{"compound": "ordered In₀.₅Ga₀.₅AsO₄", "space_group": "C2, #5", "method": "r2SCAN+D3(BJ)-ATM", "remark": "doubtful: the cell and its end members may not have kept one structure", "energy relative to the composition-weighted average of GaAsO₄ and InAsO₄ in their C2221 forms [meV/atom]": 4.814}